Computed values

| compound | space group | system | experimental value | method | remark | result |
|---|---|---|---|---|---|---|
| InNbTaC | #164 | - | - | MACE-MPA-0 (machine-learned potential) | - | E_form -0.44 eV per atom |
| epsilon-Cu3Sn | Pmmn | +4.5% shear strain between [010] and [100] | unstrained Cu3Sn (phase not stated): band gap = 0 eV (a metal, no gap) | DFT (PBEsol) | - | theoretical bandgap 0.00 eV |
| GaAs5 | #9 | at 2 GPa | - | rev-vdW-DF2 | - | a-axis length 9.049 Å; unit cell dimension b 10.98 Å; cell length c 5.451 Å; mass per unit volume 5.867 g/cc; average nearest-neighbour interatomic distance 2.496 Å; shortest Ga–X distance (X in the first shell) 2.543 Å |
| Cr2OTeCl2 | #59 | at 1 GPa | - | r²SCAN+rVV10 | - | total magnetic moment per atom 1.10 μ_B/atom |
| Be3Mg4S6Se | #160 | - | - | SevenNet-0 (machine-learned potential) | - | G_VRH 22.43 GPa; Young's modulus (Voigt–Reuss–Hill average) 60.04 GPa; single-crystal elastic constant C11 91.82 GPa; single-crystal elastic constant C12 47.31 GPa; single-crystal elastic constant C13 38.79 GPa; single-crystal elastic constant C33 127.7 GPa |
| GeIBr2 | C2/m | - | - | GLLB-SC | doubtful | electron effective mass m* 1.32 m_0 |
| Al3AgNiPtZr3 | #190 | - | - | HSE06 hybrid DFT | doubtful: it includes the strain energy of another functional's geometry | energy difference ΔE with respect to the P-6 ordered configuration 8.168 meV per atom |
| Fe3Mn | #194 | - | - | DFT (PBEsol) | doubtful | electronic DOS in a window of about ±0.2 eV centered on the Fermi energy 0.955 states/eV per atom; electron spin polarization in an energy window around EF -23.55 %; G_VRH 187.5 GPa; Young's modulus (Voigt–Reuss–Hill average) 447.7 GPa; single-crystal elastic constant C11 518.3 GPa; single-crystal elastic constant C12 160.5 GPa |
| Ga4CaO7 | #15 | - | - | r2SCAN meta-GGA | - | theoretical bandgap 3.25 eV |
| Cs3KAg2Sb2 | Pm | - | - | HSE06 hybrid DFT | - | B0 15 GPa |
| HgCd2ZnLa4Si4 | #5 | - | - | BLYP | - | electronic DOS in a window of about ±0.4 eV centered on the Fermi energy 0.631 states/eV per atom |
| post-aragonite BaCO3 | - | - | BaCO3 (witherite, Pnma): density = 4.2865 g/cm³ | HSE06 hybrid DFT | - | a-axis length 5.284 Å; unit cell dimension b 5.512 Å; cell length c 4.625 Å; mass per unit volume 4.864 g/cc; average nearest-neighbour interatomic distance 1.588 Å |